Relaxed structures from a DFT study of Cr on Ga's site in GaSb (F-43m)

They can include metastable forms and reference structures, such as a clean host or a free molecule. Learned potentials proposed many of the starting structures, and made any amorphous part.

A periodic cell (1 Cr, 107 Ga and 108 Sb atoms, net moment 3 μB), relaxed in HSE06:
216
Lattice="0.0002 0 -18.3959 18.3976 0 -0.0002 0 -18.3979 0" pbc="T T T"
Ga 15.333 -9.201 -18.394
Ga 0.012 -6.144 -18.39
Ga 12.271 -6.132 -18.39
Ga 3.068 -3.067 -18.394
Ga 9.217 -3.05 -18.394
Ga 15.36 -3.096 -18.389
Ga -0.001 -0.006 -18.39
Sb 1.534 -16.867 -16.863
Sb 7.679 -16.861 -16.876
Sb 4.602 -13.799 -16.865
Sb 10.728 -13.81 -16.876
Sb 16.857 -13.806 -16.864
Sb 1.533 -10.736 -16.863
Sb 7.666 -10.734 -16.865
Sb 13.796 -10.734 -16.865
Sb 4.604 -7.665 -16.863
Sb 10.734 -7.667 -16.863
Sb 16.869 -7.672 -16.861
Sb 1.539 -4.603 -16.861
Sb 7.673 -4.592 -16.864
Sb 13.809 -4.61 -16.853
Sb 4.602 -1.531 -16.865
Sb 16.874 -1.544 -16.853
Sb 13.821 -16.914 -16.841
Sb 10.785 -1.559 -16.84
Ga -0.001 -15.337 -15.331
Ga 6.141 -15.337 -15.336
Ga 12.267 -15.349 -15.347
Ga 3.068 -12.27 -15.331
Ga 9.204 -12.272 -15.336
Ga 15.329 -12.268 -15.333
Ga 0.003 -9.205 -15.328
Ga 6.137 -9.201 -15.331
Ga 12.267 -9.201 -15.329
Ga 3.072 -6.135 -15.328
Ga 9.204 -6.132 -15.331
Ga 15.338 -6.143 -15.324
Ga 0.01 -3.073 -15.324
Ga 6.136 -3.064 -15.333
Ga 12.273 -3.095 -15.303
Ga 3.069 -0.002 -15.329
Ga 9.219 -0.003 -15.349
Ga 15.356 -0.007 -15.306
Sb 4.603 -16.865 -13.8
Sb 10.736 -16.869 -13.798
Sb 16.882 -16.868 -13.78
Sb 1.532 -13.8 -13.8
Sb 7.668 -13.8 -13.801
Sb 13.797 -13.806 -13.805
Sb 4.599 -10.732 -13.8
Sb 10.732 -10.735 -13.8
Sb 16.865 -10.736 -13.797
Sb 1.535 -7.667 -13.797
Sb 7.666 -7.665 -13.799
Sb 13.801 -7.672 -13.793
Sb 4.604 -4.599 -13.797
Sb 10.734 -4.618 -13.779
Sb 16.868 -4.603 -13.794
Sb 1.539 -1.536 -13.793
Sb 7.674 -1.532 -13.806
Sb 13.808 -1.543 -13.788
Ga 6.139 -18.395 -12.268
Ga 3.066 -15.333 -12.267
Ga 9.2 -15.333 -12.266
Ga 15.33 -15.337 -12.266
Ga 0 -12.269 -12.264
Ga 6.133 -12.266 -12.269
Ga 12.263 -12.271 -12.268
Ga 3.068 -9.2 -12.264
Ga 9.2 -9.199 -12.267
Ga 15.333 -9.205 -12.262
Ga 0.003 -6.135 -12.261
Ga 6.136 -6.132 -12.264
Ga 12.271 -6.144 -12.253
Ga 3.072 -3.068 -12.262
Ga 9.204 -3.065 -12.265
Ga 15.338 -3.072 -12.255
Ga 0.011 -0.006 -12.254
Ga 12.271 -0.006 -12.266
Sb 1.535 -16.864 -10.729
Sb 7.667 -16.865 -10.732
Sb 13.798 -16.867 -10.73
Sb 4.597 -13.797 -10.736
Sb 10.732 -13.8 -10.732
Sb 16.862 -13.8 -10.733
Sb 1.532 -10.732 -10.733
Sb 7.664 -10.73 -10.736
Sb 13.799 -10.736 -10.732
Sb 4.599 -7.664 -10.733
Sb 10.731 -7.668 -10.729
Sb 16.865 -7.667 -10.73
Sb 1.535 -4.6 -10.729
Sb 7.667 -4.597 -10.732
Sb 13.801 -4.603 -10.725
Sb 4.604 -1.533 -10.732
Sb 10.734 -1.533 -10.73
Sb 16.868 -1.536 -10.725
Ga 6.129 -15.33 -9.204
Ga 12.265 -15.333 -9.197
Ga 18.395 -15.333 -9.198
Ga 3.065 -12.265 -9.2
Ga 9.197 -12.262 -9.204
Ga 15.33 -12.27 -9.196
Ga 0 -9.2 -9.197
Ga 6.133 -9.198 -9.2
Ga 12.264 -9.197 -9.2
Ga 3.068 -6.132 -9.197
Ga 9.2 -6.129 -9.198
Ga 15.333 -6.135 -9.193
Ga 0.003 -3.068 -9.193
Ga 6.137 -3.065 -9.196
Ga 12.267 -3.067 -9.196
Ga 3.064 0.001 -9.2
Ga 9.201 0 -9.197
Ga 15.332 -0.002 -9.196
Sb 4.589 -16.861 -7.675
Sb 10.73 -16.863 -7.664
Sb 16.861 -16.865 -7.662
Sb 1.528 -13.797 -7.668
Sb 7.659 -13.792 -7.675
Sb 13.796 -13.799 -7.663
Sb 4.596 -10.729 -7.668
Sb 10.728 -10.722 -7.676
Sb 16.862 -10.732 -7.666
Sb 1.532 -7.664 -7.665
Sb 7.664 -7.66 -7.668
Sb 13.798 -7.665 -7.661
Sb 4.6 -4.596 -7.665
Sb 10.732 -4.596 -7.662
Sb 16.864 -4.599 -7.661
Sb 1.533 -1.533 -7.661
Sb 7.667 -1.531 -7.663
Sb 13.796 -1.531 -7.663
Ga 6.117 -18.395 -6.148
Ga 18.394 -18.395 -6.127
Ga 3.061 -15.33 -6.136
Ga 9.191 -15.324 -6.142
Ga 15.325 -15.337 -6.124
Ga 6.13 -12.262 -6.135
Ga 18.393 -12.266 -6.132
Ga 12.263 -12.249 -6.149
Ga 3.065 -9.198 -6.132
Ga 9.197 -9.193 -6.136
Ga 15.33 -9.201 -6.129
Ga 0 -6.133 -6.129
Ga 6.133 -6.128 -6.131
Ga 12.262 -6.129 -6.127
Ga 3.068 -3.065 -6.128
Ga 9.204 -3.06 -6.124
Ga 15.329 -3.064 -6.129
Ga 12.264 0.001 -6.127
Sb 1.532 -16.865 -4.598
Sb 7.636 -16.852 -4.629
Sb 13.785 -16.861 -4.586
Sb 4.589 -13.792 -4.606
Sb 10.719 -13.767 -4.631
Sb 16.861 -13.8 -4.597
Sb 1.528 -10.73 -4.601
Sb 7.659 -10.722 -4.606
Sb 13.796 -10.734 -4.599
Sb 4.597 -7.66 -4.601
Sb 10.732 -7.665 -4.598
Sb 16.862 -7.665 -4.599
Sb 1.532 -4.597 -4.598
Sb 7.668 -4.596 -4.597
Sb 13.797 -4.592 -4.592
Sb 4.602 -1.531 -4.598
Sb 10.729 -1.519 -4.586
Sb 16.856 -1.532 -4.591
Ga 9.172 -18.359 -3.093
Ga -0.002 -15.333 -3.065
Ga 6.123 -15.324 -3.074
Ga 12.227 -15.301 -3.096
Ga 3.06 -12.262 -3.068
Ga 9.191 -12.255 -3.074
Ga 15.326 -12.272 -3.062
Ga 6.129 -9.193 -3.068
Ga 12.265 -9.2 -3.065
Ga 18.395 -9.199 -3.065
Ga 3.067 -6.129 -3.065
Ga 9.2 -6.131 -3.065
Ga 15.331 -6.132 -3.062
Ga -0.001 -3.065 -3.061
Ga 6.141 -3.06 -3.061
Ga 3.068 0 -3.064
Ga 12.267 -3.05 -3.048
Ga 15.313 -0.003 -3.046
Sb 10.681 -16.81 -1.583
Sb 4.601 -16.863 -1.535
Sb 16.864 -16.869 -1.53
Sb 1.532 -13.8 -1.533
Sb 7.634 -13.767 -1.547
Sb 13.785 -13.81 -1.538
Sb 4.589 -10.722 -1.538
Sb 10.73 -10.733 -1.535
Sb 16.861 -10.735 -1.534
Sb 1.536 -7.668 -1.534
Sb 7.667 -7.665 -1.533
Sb 13.798 -7.667 -1.532
Sb 4.602 -4.596 -1.533
Sb 10.736 -4.599 -1.53
Sb 16.883 -4.619 -1.531
Sb 13.822 -1.56 -1.48
Sb 1.534 -1.533 -1.531
Sb 7.679 -1.52 -1.537
Cr 12.222 -18.356 -0.045
Ga 3.068 -15.333 0
Ga 9.168 -15.3 -0.038
Ga 15.314 -15.349 0.001
Ga 12.264 -12.27 -0.002
Ga 18.394 -12.271 -0.003
Ga 6.116 -12.249 -0.003
Ga 3.064 -9.197 -0.001
Ga 9.2 -9.2 0
Ga 6.138 -6.129 -0.003
Ga 6.138 0.002 -0.001

The perfect supercell (108 Ga and 108 Sb atoms), relaxed in DD-r2SCAN:
216
Lattice="0.0002 0 -18.3959 18.3976 0 -0.0002 0 -18.3979 0" pbc="T T T"
Sb 1.533 -16.864 -16.863
Sb 7.665 -16.864 -16.863
Sb 13.798 -16.864 -16.864
Sb 4.599 -13.798 -16.863
Sb 10.732 -13.798 -16.864
Sb 16.864 -13.798 -16.864
Sb 1.533 -10.732 -16.863
Sb 7.665 -10.732 -16.863
Sb 13.798 -10.732 -16.864
Sb 4.599 -7.665 -16.863
Sb 10.732 -7.665 -16.864
Sb 16.864 -7.665 -16.864
Sb 1.533 -4.599 -16.863
Sb 7.665 -4.599 -16.863
Sb 13.798 -4.599 -16.864
Sb 4.599 -1.533 -16.863
Sb 10.732 -1.533 -16.864
Sb 16.864 -1.533 -16.864
Ga 0.001 -15.332 -15.329
Ga 6.133 -15.332 -15.329
Ga 12.266 -15.332 -15.33
Ga 3.067 -12.266 -15.329
Ga 9.2 -12.266 -15.33
Ga 15.332 -12.266 -15.33
Ga 0.001 -9.199 -15.329
Ga 6.133 -9.199 -15.329
Ga 12.266 -9.199 -15.33
Ga 3.067 -6.133 -15.329
Ga 9.2 -6.133 -15.33
Ga 15.332 -6.133 -15.33
Ga 0.001 -3.067 -15.329
Ga 6.133 -3.067 -15.329
Ga 12.266 -3.067 -15.33
Ga 3.067 -0.001 -15.329
Ga 9.2 -0.001 -15.33
Ga 15.332 -0.001 -15.33
Sb 4.599 -16.864 -13.797
Sb 10.732 -16.864 -13.798
Sb 16.864 -16.864 -13.798
Sb 1.533 -13.798 -13.797
Sb 7.665 -13.798 -13.798
Sb 13.798 -13.798 -13.798
Sb 4.599 -10.732 -13.797
Sb 10.732 -10.732 -13.798
Sb 16.864 -10.732 -13.798
Sb 1.533 -7.665 -13.797
Sb 7.665 -7.665 -13.798
Sb 13.798 -7.665 -13.798
Sb 4.599 -4.599 -13.797
Sb 10.732 -4.599 -13.798
Sb 16.864 -4.599 -13.798
Sb 1.533 -1.533 -13.797
Sb 7.665 -1.533 -13.798
Sb 13.798 -1.533 -13.798
Ga 3.067 -15.332 -12.263
Ga 9.199 -15.332 -12.264
Ga 15.332 -15.332 -12.264
Ga 0.001 -12.266 -12.263
Ga 6.133 -12.266 -12.264
Ga 12.266 -12.266 -12.264
Ga 3.067 -9.199 -12.263
Ga 9.199 -9.199 -12.264
Ga 15.332 -9.199 -12.264
Ga 0.001 -6.133 -12.263
Ga 6.133 -6.133 -12.264
Ga 12.266 -6.133 -12.264
Ga 3.067 -3.067 -12.263
Ga 9.199 -3.067 -12.264
Ga 15.332 -3.067 -12.264
Ga 0.001 -0.001 -12.263
Ga 6.133 -0.001 -12.264
Ga 12.266 -0.001 -12.264
Sb 1.533 -16.864 -10.731
Sb 7.665 -16.864 -10.732
Sb 13.798 -16.864 -10.732
Sb 4.599 -13.798 -10.731
Sb 10.732 -13.798 -10.732
Sb 16.864 -13.798 -10.732
Sb 1.533 -10.732 -10.731
Sb 7.665 -10.732 -10.732
Sb 13.798 -10.732 -10.732
Sb 4.599 -7.665 -10.731
Sb 10.732 -7.665 -10.732
Sb 16.864 -7.665 -10.732
Sb 1.533 -4.599 -10.731
Sb 7.665 -4.599 -10.732
Sb 13.798 -4.599 -10.732
Sb 4.599 -1.533 -10.731
Sb 10.732 -1.533 -10.732
Sb 16.864 -1.533 -10.732
Ga 0.001 -15.332 -9.197
Ga 6.133 -15.332 -9.198
Ga 12.266 -15.332 -9.198
Ga 3.067 -12.266 -9.197
Ga 9.199 -12.266 -9.198
Ga 15.332 -12.266 -9.198
Ga 0.001 -9.199 -9.197
Ga 6.133 -9.199 -9.198
Ga 12.266 -9.199 -9.198
Ga 3.067 -6.133 -9.197
Ga 9.199 -6.133 -9.198
Ga 15.332 -6.133 -9.198
Ga 0.001 -3.067 -9.197
Ga 6.133 -3.067 -9.198
Ga 12.266 -3.067 -9.198
Ga 3.067 -0.001 -9.197
Ga 9.199 -0.001 -9.198
Ga 15.332 -0.001 -9.198
Sb 4.599 -16.864 -7.666
Sb 10.732 -16.864 -7.666
Sb 16.864 -16.864 -7.666
Sb 1.533 -13.798 -7.665
Sb 7.665 -13.798 -7.666
Sb 13.798 -13.798 -7.666
Sb 4.599 -10.732 -7.666
Sb 10.732 -10.732 -7.666
Sb 16.864 -10.732 -7.666
Sb 1.533 -7.665 -7.665
Sb 7.665 -7.665 -7.666
Sb 13.798 -7.665 -7.666
Sb 4.599 -4.599 -7.666
Sb 10.732 -4.599 -7.666
Sb 16.864 -4.599 -7.666
Sb 1.533 -1.533 -7.665
Sb 7.665 -1.533 -7.666
Sb 13.798 -1.533 -7.666
Ga 3.067 -15.332 -6.132
Ga 9.199 -15.332 -6.132
Ga 15.332 -15.332 -6.132
Ga 0.001 -12.266 -6.131
Ga 6.133 -12.266 -6.132
Ga 12.266 -12.266 -6.132
Ga 3.067 -9.199 -6.132
Ga 9.199 -9.199 -6.132
Ga 15.332 -9.199 -6.132
Ga 0.001 -6.133 -6.131
Ga 6.133 -6.133 -6.132
Ga 12.266 -6.133 -6.132
Ga 3.067 -3.067 -6.132
Ga 9.199 -3.067 -6.132
Ga 15.332 -3.067 -6.132
Ga 0.001 -0.001 -6.131
Ga 6.133 -0.001 -6.132
Ga 12.266 -0.001 -6.132
Sb 1.533 -16.864 -4.599
Sb 7.665 -16.864 -4.6
Sb 13.798 -16.864 -4.6
Sb 4.599 -13.798 -4.6
Sb 10.732 -13.798 -4.6
Sb 16.864 -13.798 -4.6
Sb 1.533 -10.732 -4.599
Sb 7.665 -10.732 -4.6
Sb 13.798 -10.732 -4.6
Sb 4.599 -7.665 -4.6
Sb 10.732 -7.665 -4.6
Sb 16.864 -7.665 -4.6
Sb 1.533 -4.599 -4.599
Sb 7.665 -4.599 -4.6
Sb 13.798 -4.599 -4.6
Sb 4.599 -1.533 -4.6
Sb 10.732 -1.533 -4.6
Sb 16.864 -1.533 -4.6
Ga 0.001 -15.332 -3.065
Ga 6.133 -15.332 -3.066
Ga 12.266 -15.332 -3.066
Ga 3.067 -12.266 -3.066
Ga 9.199 -12.266 -3.066
Ga 15.332 -12.266 -3.066
Ga 0.001 -9.199 -3.065
Ga 6.133 -9.199 -3.066
Ga 12.266 -9.199 -3.066
Ga 3.067 -6.133 -3.066
Ga 9.199 -6.133 -3.066
Ga 15.332 -6.133 -3.066
Ga 0.001 -3.067 -3.065
Ga 6.133 -3.067 -3.066
Ga 12.266 -3.067 -3.066
Ga 3.067 -0.001 -3.066
Ga 9.199 -0.001 -3.066
Ga 15.332 -0.001 -3.066
Sb 4.599 -16.864 -1.534
Sb 10.731 -16.864 -1.534
Sb 16.864 -16.864 -1.534
Sb 1.533 -13.798 -1.534
Sb 7.665 -13.798 -1.534
Sb 13.798 -13.798 -1.534
Sb 4.599 -10.732 -1.534
Sb 10.731 -10.732 -1.534
Sb 16.864 -10.732 -1.534
Sb 1.533 -7.665 -1.534
Sb 7.665 -7.665 -1.534
Sb 13.798 -7.665 -1.534
Sb 4.599 -4.599 -1.534
Sb 10.731 -4.599 -1.534
Sb 16.864 -4.599 -1.534
Sb 1.533 -1.533 -1.534
Sb 7.665 -1.533 -1.534
Sb 13.798 -1.533 -1.534
Ga 3.067 -15.332 0
Ga 9.199 -15.332 0
Ga 15.332 -15.332 0
Ga 0 -12.266 0
Ga 6.133 -12.266 0
Ga 12.266 -12.266 0
Ga 3.067 -9.199 0
Ga 9.199 -9.199 0
Ga 15.332 -9.199 0
Ga 0 -6.133 0
Ga 6.133 -6.133 0
Ga 12.266 -6.133 0
Ga 3.067 -3.067 0
Ga 9.199 -3.067 0
Ga 15.332 -3.067 0
Ga 0 -0.001 0
Ga 6.133 -0.001 0
Ga 12.266 -0.001 0

The perfect supercell (108 Ga and 108 Sb atoms), relaxed in HISS:
216
Lattice="0.0002 0 -18.3959 18.3976 0 -0.0002 0 -18.3979 0" pbc="T T T"
Sb 1.533 -16.864 -16.863
Sb 7.665 -16.864 -16.863
Sb 13.798 -16.864 -16.864
Sb 4.599 -13.798 -16.863
Sb 10.732 -13.798 -16.864
Sb 16.864 -13.798 -16.864
Sb 1.533 -10.732 -16.863
Sb 7.665 -10.732 -16.863
Sb 13.798 -10.732 -16.864
Sb 4.599 -7.665 -16.863
Sb 10.732 -7.665 -16.864
Sb 16.864 -7.665 -16.864
Sb 1.533 -4.599 -16.863
Sb 7.665 -4.599 -16.863
Sb 13.798 -4.599 -16.864
Sb 4.599 -1.533 -16.863
Sb 10.732 -1.533 -16.864
Sb 16.864 -1.533 -16.864
Ga 0.001 -15.332 -15.329
Ga 6.133 -15.332 -15.329
Ga 12.266 -15.332 -15.33
Ga 3.067 -12.266 -15.329
Ga 9.2 -12.266 -15.33
Ga 15.332 -12.266 -15.33
Ga 0.001 -9.199 -15.329
Ga 6.133 -9.199 -15.329
Ga 12.266 -9.199 -15.33
Ga 3.067 -6.133 -15.329
Ga 9.2 -6.133 -15.33
Ga 15.332 -6.133 -15.33
Ga 0.001 -3.067 -15.329
Ga 6.133 -3.067 -15.329
Ga 12.266 -3.067 -15.33
Ga 3.067 -0.001 -15.329
Ga 9.2 -0.001 -15.33
Ga 15.332 -0.001 -15.33
Sb 4.599 -16.864 -13.797
Sb 10.732 -16.864 -13.798
Sb 16.864 -16.864 -13.798
Sb 1.533 -13.798 -13.797
Sb 7.665 -13.798 -13.798
Sb 13.798 -13.798 -13.798
Sb 4.599 -10.732 -13.797
Sb 10.732 -10.732 -13.798
Sb 16.864 -10.732 -13.798
Sb 1.533 -7.665 -13.797
Sb 7.665 -7.665 -13.798
Sb 13.798 -7.665 -13.798
Sb 4.599 -4.599 -13.797
Sb 10.732 -4.599 -13.798
Sb 16.864 -4.599 -13.798
Sb 1.533 -1.533 -13.797
Sb 7.665 -1.533 -13.798
Sb 13.798 -1.533 -13.798
Ga 3.067 -15.332 -12.263
Ga 9.199 -15.332 -12.264
Ga 15.332 -15.332 -12.264
Ga 0.001 -12.266 -12.263
Ga 6.133 -12.266 -12.264
Ga 12.266 -12.266 -12.264
Ga 3.067 -9.199 -12.263
Ga 9.199 -9.199 -12.264
Ga 15.332 -9.199 -12.264
Ga 0.001 -6.133 -12.263
Ga 6.133 -6.133 -12.264
Ga 12.266 -6.133 -12.264
Ga 3.067 -3.067 -12.263
Ga 9.199 -3.067 -12.264
Ga 15.332 -3.067 -12.264
Ga 0.001 -0.001 -12.263
Ga 6.133 -0.001 -12.264
Ga 12.266 -0.001 -12.264
Sb 1.533 -16.864 -10.731
Sb 7.665 -16.864 -10.732
Sb 13.798 -16.864 -10.732
Sb 4.599 -13.798 -10.731
Sb 10.732 -13.798 -10.732
Sb 16.864 -13.798 -10.732
Sb 1.533 -10.732 -10.731
Sb 7.665 -10.732 -10.732
Sb 13.798 -10.732 -10.732
Sb 4.599 -7.665 -10.731
Sb 10.732 -7.665 -10.732
Sb 16.864 -7.665 -10.732
Sb 1.533 -4.599 -10.731
Sb 7.665 -4.599 -10.732
Sb 13.798 -4.599 -10.732
Sb 4.599 -1.533 -10.731
Sb 10.732 -1.533 -10.732
Sb 16.864 -1.533 -10.732
Ga 0.001 -15.332 -9.197
Ga 6.133 -15.332 -9.198
Ga 12.266 -15.332 -9.198
Ga 3.067 -12.266 -9.197
Ga 9.199 -12.266 -9.198
Ga 15.332 -12.266 -9.198
Ga 0.001 -9.199 -9.197
Ga 6.133 -9.199 -9.198
Ga 12.266 -9.199 -9.198
Ga 3.067 -6.133 -9.197
Ga 9.199 -6.133 -9.198
Ga 15.332 -6.133 -9.198
Ga 0.001 -3.067 -9.197
Ga 6.133 -3.067 -9.198
Ga 12.266 -3.067 -9.198
Ga 3.067 -0.001 -9.197
Ga 9.199 -0.001 -9.198
Ga 15.332 -0.001 -9.198
Sb 4.599 -16.864 -7.666
Sb 10.732 -16.864 -7.666
Sb 16.864 -16.864 -7.666
Sb 1.533 -13.798 -7.665
Sb 7.665 -13.798 -7.666
Sb 13.798 -13.798 -7.666
Sb 4.599 -10.732 -7.666
Sb 10.732 -10.732 -7.666
Sb 16.864 -10.732 -7.666
Sb 1.533 -7.665 -7.665
Sb 7.665 -7.665 -7.666
Sb 13.798 -7.665 -7.666
Sb 4.599 -4.599 -7.666
Sb 10.732 -4.599 -7.666
Sb 16.864 -4.599 -7.666
Sb 1.533 -1.533 -7.665
Sb 7.665 -1.533 -7.666
Sb 13.798 -1.533 -7.666
Ga 3.067 -15.332 -6.132
Ga 9.199 -15.332 -6.132
Ga 15.332 -15.332 -6.132
Ga 0.001 -12.266 -6.131
Ga 6.133 -12.266 -6.132
Ga 12.266 -12.266 -6.132
Ga 3.067 -9.199 -6.132
Ga 9.199 -9.199 -6.132
Ga 15.332 -9.199 -6.132
Ga 0.001 -6.133 -6.131
Ga 6.133 -6.133 -6.132
Ga 12.266 -6.133 -6.132
Ga 3.067 -3.067 -6.132
Ga 9.199 -3.067 -6.132
Ga 15.332 -3.067 -6.132
Ga 0.001 -0.001 -6.131
Ga 6.133 -0.001 -6.132
Ga 12.266 -0.001 -6.132
Sb 1.533 -16.864 -4.599
Sb 7.665 -16.864 -4.6
Sb 13.798 -16.864 -4.6
Sb 4.599 -13.798 -4.6
Sb 10.732 -13.798 -4.6
Sb 16.864 -13.798 -4.6
Sb 1.533 -10.732 -4.599
Sb 7.665 -10.732 -4.6
Sb 13.798 -10.732 -4.6
Sb 4.599 -7.665 -4.6
Sb 10.732 -7.665 -4.6
Sb 16.864 -7.665 -4.6
Sb 1.533 -4.599 -4.599
Sb 7.665 -4.599 -4.6
Sb 13.798 -4.599 -4.6
Sb 4.599 -1.533 -4.6
Sb 10.732 -1.533 -4.6
Sb 16.864 -1.533 -4.6
Ga 0.001 -15.332 -3.065
Ga 6.133 -15.332 -3.066
Ga 12.266 -15.332 -3.066
Ga 3.067 -12.266 -3.066
Ga 9.199 -12.266 -3.066
Ga 15.332 -12.266 -3.066
Ga 0.001 -9.199 -3.065
Ga 6.133 -9.199 -3.066
Ga 12.266 -9.199 -3.066
Ga 3.067 -6.133 -3.066
Ga 9.199 -6.133 -3.066
Ga 15.332 -6.133 -3.066
Ga 0.001 -3.067 -3.065
Ga 6.133 -3.067 -3.066
Ga 12.266 -3.067 -3.066
Ga 3.067 -0.001 -3.066
Ga 9.199 -0.001 -3.066
Ga 15.332 -0.001 -3.066
Sb 4.599 -16.864 -1.534
Sb 10.731 -16.864 -1.534
Sb 16.864 -16.864 -1.534
Sb 1.533 -13.798 -1.534
Sb 7.665 -13.798 -1.534
Sb 13.798 -13.798 -1.534
Sb 4.599 -10.732 -1.534
Sb 10.731 -10.732 -1.534
Sb 16.864 -10.732 -1.534
Sb 1.533 -7.665 -1.534
Sb 7.665 -7.665 -1.534
Sb 13.798 -7.665 -1.534
Sb 4.599 -4.599 -1.534
Sb 10.731 -4.599 -1.534
Sb 16.864 -4.599 -1.534
Sb 1.533 -1.533 -1.534
Sb 7.665 -1.533 -1.534
Sb 13.798 -1.533 -1.534
Ga 3.067 -15.332 0
Ga 9.199 -15.332 0
Ga 15.332 -15.332 0
Ga 0 -12.266 0
Ga 6.133 -12.266 0
Ga 12.266 -12.266 0
Ga 3.067 -9.199 0
Ga 9.199 -9.199 0
Ga 15.332 -9.199 0
Ga 0 -6.133 0
Ga 6.133 -6.133 0
Ga 12.266 -6.133 0
Ga 3.067 -3.067 0
Ga 9.199 -3.067 0
Ga 15.332 -3.067 0
Ga 0 -0.001 0
Ga 6.133 -0.001 0
Ga 12.266 -0.001 0
